## α-aluminum(III) oxide, C substitutional on O paired with a Ga substitutional on Al, charge +1, spin 1/2, about C1 symmetry, nucleus: O with 1 C at 1.52 Å and 3 Al at 1.86 to 2.08 Å, 1.52 Å from the atom with the most spin
r2SCAN on HSE06 geometries results
remark: this charge is never the stable one; in a test radical the isotropic part was over 25% off the all-electron value
¹⁷O A_iso: -12.9 MHz
axial component of the ¹⁷O hyperfine tensor, (A∥ − A_iso)/2: -7.46 MHz

## o-hafnium(IV) oxide (space group #29), C substitutional on O paired with H at an interstitial site, charge 0, spin 1/2, on the O site with 3 Hf at a mean 2.10 Å, about C1 symmetry, nucleus: O with 3 Hf at 2.03 to 2.18 Å, 2.78 Å from the atom with the most spin
PBEsol on HSE06 geometries results
remark: this charge is never the stable one; the electron may be partly the host's own
¹⁷O A_iso: -8.60 MHz
axial component of the ¹⁷O hyperfine tensor, (A∥ − A_iso)/2: -7.16 MHz
eQV_zz/h at the ¹⁷O nucleus: 1.22 MHz
integrated spin magnetization in the atom's Voronoi volume: 0.049 electrons

## monoclinic zirconium(IV) oxide (space group #14), Ni substitutional on Zr, charge -2, spin 1, about C1 symmetry, nucleus: O with 2 Zr at 1.97 to 2.09 Å and 1 Ni at 1.98 Å, 1.98 Å from the atom with the most spin
r2SCAN on HSE06 geometries results
remark: in a test radical the isotropic part was over 25% off the all-electron value
¹⁷O A_iso: -25.1 MHz
axial component of the ¹⁷O hyperfine tensor, (A∥ − A_iso)/2: -5.44 MHz